Computed values

compound, case, method, remark, equilibrium defect charge state for E_F at the orthorhombic Hf0.5Zr0.5O2 VBM [e], q_stable at E_F = E_CBM of orthorhombic Hf0.5Zr0.5O2 [e]
O vacancy near the interface of orthorhombic Hf0.5Zr0.5O2(100) on amorphous SiO2, "2.1 Å deep in the a-SiO2 layer measured from interface 2, bonded to 2 Si", DFT-r2SCAN, one site in one model; shallow levels aren't counted, 2, 0.00